With PBEsol, we obtain for AuAlTe$_{2}$ (I$\bar{4}$2d, #122) (remark: doubtful: the gap is so narrow that the bands may be inverted) an electron effective mass of 0.03 m_e.
Calculations on Hf$_{2}$PdAg (P4/mmm, #123) with MACE-MPA-0 (machine-learned potential) yield a lowest optical phonon at the zone centre (negative if imaginary) of 65.06 cm⁻¹.
Calculations on AgBiOTe (Cmme, #67) (1.5 GPa) with PBEsol yield a volume of 21 Å³/atom.
Calculations on Ti$_{2}$PdN (R3m, #160) with r²SCAN yield a resistivity at 300 K of 57 μΩ cm.